We ran rev-vdW-DF2 on the reaction CH2OH* → HCHO* + H* on Si-terminated IrSi(011) (axes b < a < c) (remark: not checked against measurements) and found that its Δ_rE for separately adsorbed species is -0.67 eV.
We ran optB88-vdW//r2SCAN+rVV10 on the reaction O-H* + HfI4 → O-HfI3* + HI at a full inhibitor layer of acetic acid (bound by AcOH + OH* → C2H3O2* + H2O; 3.4 per nm²) on amorphous SiO2 with 4.1 OH/nm² (1.45 nm² cell) (remark: not checked against measurements; one patch of a glass that a learned potential made; the slab has a lower form) and found that its energy of the adsorbed products relative to the separated reactants is -1.08 eV and its reaction energy including product desorption, relative to the separated reactants is -0.56 eV.
When the reaction benzotriazole → C6H5N3* (with its ring open) on bare Mo(110) slab (1.12 nm² cell) is calculated with RPBE//r2SCAN+rVV10 (remark: not checked against measurements), the energy of the adsorbed products relative to the separated reactants is -2.21 eV.
When the reaction Hf(N(CH3)2)* + H* → Hf* + HN(CH3)2* on Si-terminated HfSi(210) (axes b < c < a) is calculated with rev-vdW-DF2 (remark: this method puts whole depositions too far uphill), the Δ_rE for separately adsorbed species is 0.66 eV.
We ran r2SCAN+rVV10 on the reaction HfCp(NMe2)3 → C11H22HfN3* + H* (by C-H scission; HfCp(NMe2)3 = (cyclopentadienyl)tris(dimethylamido)hafnium) at a full inhibitor layer of benzotriazole (bound by benzotriazole → C6H5N3*; 2.0 per nm²) on bare W(110) (1.48 nm² cell) (remark: not checked against measurements; a product has no bond to the surface, and might desorb) and found that its energy of the adsorbed products relative to the separated reactants is -0.49 eV.
When the elementary step Al(CH3CH(CH2)CH3)F2* → CH3CH(CH2)CH3* + AlF2* on Al3Ti(110) with Al termination is calculated with RPBE//rev-vdW-DF2 (remark: this method puts whole depositions too far uphill), the Δ_rE for separately adsorbed species is 0.42 eV.
We ran rev-vdW-DF2//r2SCAN+rVV10 on the reaction BuPO3H2 → O2P(OH)Bu* + H* (by O-H scission; BuPO3H2 = butylphosphonic acid) on bare Cu(111) slab (1.48 nm² cell) (remark: not checked against measurements) and found that its reaction energy with the products still adsorbed and the surface annealed, referenced to the separated reactants is -1.18 eV.
When H2O(a) → OH(a) + H(a) on the Ir(111) facet is calculated with RPBE//rev-vdW-DF2 (remark: not checked against measurements), the Δ_rE for separately adsorbed species is 0.38 eV.
We ran HSE06-D3(BJ)//r2SCAN+rVV10 on the reaction H* + H* → H2(g) (recombinative desorption) at neighbouring atoms of two dimers in one row (Si-H and Si-H) on otherwise clean Si(001) 2×1 surface with one substitutional Sn atom dimerised with the first atom (2.36 nm² cell) (remark: not checked against measurements) and found that its reaction energy including product desorption is 1.80 eV, its reaction energy to the adsorbed products, before desorption is 1.68 eV and its desorption energy of the gas-phase product is 0.12 eV.
We ran optB88-vdW//rev-vdW-DF2 on the reaction CH3CCH2* → CH2CCH2* + H* on Al/Rh-terminated RhAl(110) (remark: not checked against measurements) and found that its Δ_rE for separately adsorbed species is -0.12 eV.
We ran optB88-vdW//rev-vdW-DF2 on cyclo[CCCH2CH2CHCHCH2CH]_ad + O_ad → cyclo[CCCH2CHCHCHCH2CH]_ad + OH_ad on the (211) surface of Rh (remark: not checked against measurements) and found that its Δ_rE for separately adsorbed species is -0.18 eV.
We ran optB88-vdW//rev-vdW-DF2 on CHC* → C2* + H* on the Si-terminated Mo3Si(110) surface (remark: not checked against measurements) and found that its Δ_rE for separately adsorbed species is 0.56 eV.
We ran HSE06-D3(BJ)//r2SCAN+rVV10 on the etch step HCl(g) → Cl (on 1 Hf) + H (on 1 O) (HCl splitting its H-Cl bond, starting over Hf and O) on bare m-HfO2(-111) surface (1.31 nm² cell) (remark: not checked against measurements) and found that its ΔE from the separated reactants to the product is -2.22 eV.
When the etch step (*C)2SiF2 + HF(g) + H2O(g) → (*C)SiF3 + *CH + H2O(g) (HF breaking the Si-C back bond, with H2O as the proton's relay; once the site has reacted with 1 HF) on H-terminated 4H-SiC(0001) (one H per surface Si atom) (0.98 nm² cell) is calculated with r2SCAN+rVV10 (remark: not checked against measurements; on the hexagonally stacked one of this polytype's two terraces; other bonds change too), the energy of reaction for infinitely separated reactants and products is -0.97 eV, the E(adsorbed products) − E(separated reactants) is -1.12 eV and the desorption energy E_des of the volatile product is 0.16 eV.
We ran optB88-vdW//rev-vdW-DF2 on CH3CH(a) → CH2CH(a) + H(a) on the Ru(0001) facet (remark: not checked against measurements) and found that its Δ_rE for separately adsorbed species is -0.23 eV.
When the reaction P (adatom) + Si (top layer) → P (top layer) + Si (adatom) (an adatom's exchange into the top layer) on clean strained-Si (001) surface (2×1, −3.0% in-plane strain) (2.22 nm² cell) is calculated with HSE06-D3(BJ)//r2SCAN+rVV10 (remark: not checked against measurements), the energy of reaction is 0.43 eV and the E_rxn to the product, at the best site located is 0.12 eV.